| formula | symmetry | theory | result |
|---|---|---|---|
| MnRhAs | P4/nmm, #129 | r2SCAN + spin-orbit coupling | magnetic anisotropy constant -2.43 MJ/m³; magnetic anisotropy energy -0.64 meV per magnetic atom |
| Zr3Ru2IrGa3 | P-62m, #189 | r2SCAN | mean Bader basin volume (Zr) 13.7 Å³; mean Bader basin volume (Ru) 22.0 Å³; mean Bader basin volume (Ir) 22.2 Å³; mean Bader basin volume (Ga) 15.1 Å³ |
| K2PbBr4 | Cmmm | r2SCAN shifted to the HSE06 gap + spin-orbit coupling | onset of direct absorption at 1 per μm 3.82 eV; calculated onset above band gap 0.26 eV; onset of direct absorption at 10 per μm 3.85 eV; direct absorption at 589 nm 0.00 per μm; efficiency of an ideal solar cell 0.5 μm thick by direct absorption 0.2 % |
| La3PdAu2 | Cmmm, #65 | r2SCAN | states at the Fermi level per eV per atom of its element (La 5d) 0.97; states at the Fermi level per eV per atom of its element (La 4f) 0.13; states at the Fermi level per eV per atom of its element (Pd 4d) 0.18; states at the Fermi level per eV per atom of its element (Au 5d) 0.11 |